- HgMgPb [P4mm]: the RPA on formation and cohesion (on PBEsol's orbitals) formation energy by the RPA -0.15 eV per atom, cohesive energy by the RPA 1.65 eV per atom
- KNbTe$_{2}$ [P$\bar{6}$m2]: DFT-HSE06 theoretical least direct gap 0.98 eV
- Mo2IrB2 [Immm]: anisotropic Eliashberg theory in r2SCAN superconducting temperature by anisotropic Eliashberg theory in r2SCAN 3.0 K
- NPdZr$_{2}$ [Cmcm]: DFT-PBEsol density 8.34 g/cm³, states at Fermi level 0.88 per eV per atom